ZnTe, substitutional phosphorus impurity at the tellurium site, charge state -1 by DFT-PBEsol → P–Zn distance to the 4 nearest Zn neighbors 2.32 angstrom, harmonic phosphorus–zinc stretch constant for the 4 closest zinc atoms 6.1 eV/Å²
zinc-blende ZnSe (space group F-43m), P on Se's site, charge -1 by DFT-r2SCAN → P–Zn distance to the 4 nearest Zn neighbors 2.28 angstrom, harmonic phosphorus–zinc stretch constant for the 4 closest zinc atoms 7.2 eV/Å²